First-principles data

| Compound | Space group | measured | Method | Remark | Calculated band gap [eV] |
|---|---|---|---|---|---|
| C49 ZrSi2 | - | band gap = 0 eV (metallic, no gap) | r2SCAN meta-GGA | - | 0.0 |
| PtSiS3 | C2/m, no. 12 | - | HSE06 hybrid DFT | - | 2.7 |
| Cs2CdGeTe4 | Pca2_1, no. 29 | - | HSE06 hybrid DFT | - | 1.8 |
| MoRe4Si3 | I4/mcm, no. 140 | - | DFT (PBEsol) | - | 0.0 |
| Mg2SiO4 | Fd-3m | Mg2SiO4 (forsterite, Pnma): band gap = 8.7 eV (300 K, normal-incidence specular reflectance) | DD-r2SCANH | - | 9.2 |
| K6(XeO6)(O2) | P-1, no. 2 | - | HSE06 hybrid DFT | - | 2.3 |
| GeTe2 | I-42d, no. 122 | GeTe2 (phase not stated): optical gap = 0.84 eV (film, annealed at 60 °C, partly crystallised, Tauc plot) | HSE06 hybrid DFT | - | 0.8 |
| Ca2SnSiO4I2 | P-1, no. 2 | - | r2SCAN+rVV10 | - | 3.7 |
| Cs(OF2)(PF6) | P2_1/m, no. 11 | - | r2SCAN+rVV10 | - | 4.0 |
| RbSr10SnSb9 | Cc, no. 9 | - | HSE06 hybrid DFT | - | 1.0 |
| GaAlSb2 | P-4m2, no. 115 | - | r2SCAN+rVV10 | - | 1.1 |
| Ta3O7F | Cmmm | - | r2SCAN meta-GGA | - | 2.8 |
| Gd2Au4O9 | P4_2/mnm, no. 136 | - | HSE06 hybrid DFT | - | 2.4 |
| Zn3SnGeTe5 | R3m | - | HSE06 hybrid DFT | - | 1.1 |
| scheelite-type NaReO4 | - | - | r2SCANh | - | 5.0 |
| BaPb3Fe2Nb2O12 | Aem2, no. 39 | - | r2SCAN+U | - | 2.5 |
| chalcopyrite ZnGeSb2 | - | - | HSE06 hybrid DFT | - | 0.5 |
| NaCd2AlTe4 | Pmn2_1, no. 31 | - | DD-RSH-CAM with spin-orbit coupling | - | 2.5 |
| MgNbTe2Cl | P3m1, no. 156 | - | HSE06+D3 | - | 1.1 |
| AgScTe2 | R-3m, no. 166 | - | r2SCAN meta-GGA | - | 0.6 |
| BaW6Br3Cl11 | P1, no. 1 | - | r2SCAN meta-GGA | - | 3.4 |
| Nb3V3O8 | P2_1/m, no. 11 | - | r2SCANh | - | 1.4 |
| LuZn2AuTe4 | R3m | - | r2SCAN+rVV10 | - | 1.2 |
| DyTaN2S | P3m1 | - | HSE06 hybrid DFT | 4f levels left out | 1.8 |